compound, case, functional, remark, result
GaAlAs2 (P-4m2) with S on 3.12% of the As sites (6.8×10²⁰ cm⁻³), "ordered alloy, periodic array of neutral dopants, at the undoped r2SCAN lattice, no spin-orbit coupling", LAK on r2SCAN geometries, not checked against measurements, free-electron density normalized to the dopant density (n/N_dop) 1
cubic BN (F-43m) with S/(S+N) = 6.25% (5.3×10²¹ cm⁻³), "periodic charge-neutral doping, pristine r2SCAN lattice constants, SOC not included", HSE06 on r2SCAN geometries, not checked against measurements, free-electron density normalized to the dopant density (n/N_dop) 1; theoretical band gap E_g of the undoped host 5.787 eV
"Ga_Zn-doped Zn₂SnO₄ (P₄₁₂₂) at 6.25% site fraction, 1.5×10²¹ Ga/cm³", "charge-neutral periodic doping, site bonded to 6 oxygen atoms, cell fixed to the undoped r2SCAN lattice, dopant site symmetry 2, no spin-orbit interaction", LAK on r2SCAN geometries, "not checked against measurements; another form is close in energy, and other methods may prefer it", free-electron density normalized to the dopant density (n/N_dop) 1
"MgZnO₂ (Pmc2₁) with Hf replacing 3.12% of the Mg atoms, a dopant density of 6.6×10²⁰ cm⁻³", "ordered alloy supercell, periodic charge-neutral doping, pristine r2SCAN lattice constants, SOC not included", DFT-r2SCAN, not checked against measurements, free-electron density normalized to the dopant density (n/N_dop) 2